amorphous InGaZnO4, O atom (bonded to 2 In and 1 Zn; 3.42 Å from the defect) at interstitial H (charge -1; as H on metal; nearest metals Zn at 1.8 Å, In at 2.0 Å, Ga at 2.8 Å, Ga at 3.1 Å and In at 3.2 Å) by r2SCAN (remark: not checked against measurements; a learned potential made the glass; usually not the lowest form at this charge; without the cell's charged background, about 0.2 eV higher per unit of positive charge; with the core hole its sign may differ) -> initial-state contribution to the O 1s binding energy shift from the average over O atoms in the defect-free film -0.15 eV, defect-induced initial-state shift in the O 1s binding energy of the same atom 0.07 eV